Simulation summary

- Sc3Ti3N5 (space group Pmmm), dilute O solute: r²SCAN enthalpy of solution of O substituting for N -6.40 eV, heat of solution of oxygen on the nitrogen sublattice at the solubility limit 0.11 eV, O_N defect relaxation volume ΔV$_{rel}$ -1.1 Å³
- GdN (space group Fm-3m), dilute O solute: r²SCAN enthalpy of solution of O substituting for N -7.10 eV, heat of solution of oxygen on the nitrogen sublattice at the solubility limit -0.33 eV, O_N defect relaxation volume ΔV$_{rel}$ -1.6 Å³